r2SCAN predicts that Ni substituting for Si at an a-type threading edge dislocation (TED) in SiC in P6<sub>3</sub>mc, #186 (4H stacking, [0001] line with b = 1/3⟨11-20⟩, glide on (1-100), lowest-energy reconstruction found for the core, single defect per 10.1 Å length of dislocation) has a shortest interatomic distance from Ni in the bulk crystal (charge state -1) of 1.97 Å, a Löwdin atomic charge on Ni in the bulk (q = -1) of 1.12 e and a Hirshfeld μ(Ni), bulk site, charge state -1 of 1.58 μB.
HSE06+D3(BJ) gives an O vacancy near the interface of amorphous HfO2 on monolayer WS2 (3.2 Å into the amorphous HfO2 from interface 1, total charge 0, reaction: among the atoms of the O vacancy + H2, a step that breaks Hf-H and forms Hf-H) (remark: one path at one site in one model; a more direct path may be much lower; the start was held apart, and is no minimum; a doubtful saddle; no saddle lies above both ends; not checked against measurements) a barrier for the forward reaction of 0.00 eV.
RPBE ΔSCF on r²SCAN+rVV10 geometries predicts that an O atom (bonded to C and Ti, and to Ir of the surface; one of 3 alike) of intact adsorbed Ti(OiPr)4 on bare Ir(111) (coverage 0.63 per nm²) (remark: not checked against measurements) has a core-level O 1s binding-energy shift (relative to O bonded to C and Ti in gaseous Ti(OiPr)4, after adding the adsorbate-free surface's work function) of 0.53 eV.
r²SCAN+rVV10 gives the band of the In-Cl stretch of Cl bonded to In (one mode per cell) at the reacting site after the step HfCl4 → HfCl3* + Cl* on bare (110) facet of InAs (1.6 nm² supercell) (remark: noisy force constants; the product may have lower forms) a k<sub>∥</sub> (Cartesian, interatomic, along the bond) of 9.1 eV/Å².
RPBE//rev-vdW-DF2 gives the reaction MoH2Cp2* → MoHCp2* + H* on Si-terminated tetragonal MoSi2(112) precovered with 7.3 H per nm² (1.65 nm² surface supercell) (remark: the surface itself rearranges) an E<sub>TS</sub> − E<sub>IS</sub>, with the adsorbed reactant as initial state of 0.71 eV.
r²SCAN+rVV10 on rev-vdW-DF2 geometries predicts that an ordered monolayer of the alcohol C18H38O (R-OH → RO* + ½ H2, R = octadecyl) on pristine (100) face of TiN (remark: not checked against measurements; a small difference, which magnifies errors) has a ΔE per added molecule (3.20 → 3.74 molecules/nm², ΔE < 0 favorable) of -3.4 eV and a ΔE per added molecule (3.74 → 4.48 molecules/nm², ΔE < 0 favorable) of -2.9 eV.
r²SCAN+rVV10 gives the reaction C2H5* → C2H5(g) (desorption of a radical) at a surface In atom on otherwise clean InP(111)A (2×2) (with a bare neighbouring P atom, 1.80 nm² surface cell) a pre-cleavage In-C bond length of 2.19 Å.
r²SCAN molecular dynamics gives one impact of a neutral 75 eV Ar atom on pristine Ru(0001) (projectile launched perpendicular to the surface, aimed to miss top-layer ruthenium by 0.77 Å and ruthenium 2.0 Å deep by 1.30 Å, 0 K substrate, depths taken from the highest host atom, negative above it) (remark: one trajectory, not a mean) a projectile nearest-neighbour distance after 19.6 fs of 1.35 Å, a projectile nearest-neighbour distance after 25 fs of 1.60 Å, a projectile nearest-neighbour distance after 42.8 fs of 2.06 Å, a projectile nearest-neighbour distance after 59.3 fs of 2.29 Å, a projectile nearest-neighbour distance after 74.7 fs of 3.27 Å and a projectile nearest-neighbour distance after 89.9 fs of 4.38 Å.
HSE06 gives an N vacancy near the interface of Al2O3 on Al0.25Ga0.75N(0001) (6.1 Å into the Al0.25Ga0.75N from interface 2, the N face, (000-1), of Al0.25Ga0.75N against Al2O3, at a site bonded to 4 Ga) (remark: one site in one model) a total spin magnetisation in charge state -1 of 0.00 μB and a shortest Ga-Ga distance across the vacancy in charge state -1 of 2.64 Å.
HSE06 predicts that the (Al<sub>Hf</sub>–Al<sub>Hf</sub>) defect complex in baddeleyite-type HfO<sub>2</sub> (M<sub>tot</sub> = 1 μ_B at q = -1, M<sub>tot</sub> = 0 μ_B at q = -2, metastable state at q = -1) (remark: one charge is never the lowest (negative U); the host also self-traps holes; from an extrapolated curve; such barriers missed their lab check, and real ones can be far lower) has a height of the crossing point above the initial-state minimum in the configuration coordinate diagram, hole capture at q = -2 of 0.00 eV and a Marcus-theory energy barrier to hole capture, initial charge -2 of 0.01 eV.
DD-r²SCAN predicts that a Bi<sub>Si</sub> center in Si<sub>2</sub>N<sub>2</sub>O in Cmc2<sub>1</sub>, #36 (charge-state-specific ground-state geometry) (remark: a doubtful state; not checked against measurements) has a trace of the relaxation volume tensor for q = -1, E<sub>F</sub> at the VBM of 18.2 Å^3, a relaxation volume for q = -1, E<sub>F</sub> at the CBM of 8.1 Å^3, a ∂E^f/∂ε<sub>biax</sub>, (001) plane, tensile ε > 0, q = -1, E<sub>F</sub> = VBM of -340 meV/% and a formation energy strain slope, uniaxial tension ∥ [100], q = -1, E<sub>F</sub> − E<sub>VBM</sub> = 0 of -214 meV/%.
HSE06-D3(BJ)//r²SCAN+rVV10 predicts that the ligand transfer Cl* + Sn(acac)2 → acac* + SnCl(acac), which hands acac to a top Cu atom (originally bonded to 3 Cl) on CuCl(110) slab (surface unit cell of 1.60 nm²) (remark: not checked against measurements; the whole slab distorted, so it may not be the real surface) has an adsorption energy of the reactant in the initial state, negative when bound of -1.42 eV, an E(adsorbed products) − E(separated reactants) of -0.36 eV and an energy of the separated products relative to the separated reactants, in the most stable surface configuration found of 0.31 eV.